crystal; case; method; remark; bond dissociation enthalpy at 298 K [kJ/mol]; Gibbs energy of reaction at 298 K and 1 bar [kJ/mol]; Gibbs energy of reaction at 500 K and 1 bar [kJ/mol]; Gibbs energy of reaction at 700 K and 1 bar [kJ/mol]
gas-phase reaction TiCl2(OiPr)2 → TiCl(OiPr)2 + Cl; -; ωB97M-V//PBE0-D3(BJ); -; 392.7; 349; 319; 288
gas-phase reaction Co(dmamp)2 → Co(dmamp) + dmamp; dmamp: 1-dimethylamino-2-methyl-2-propoxo; ωB97M-V//PBE0-D3(BJ); not checked against measurements; 478.0; 403; 351; 300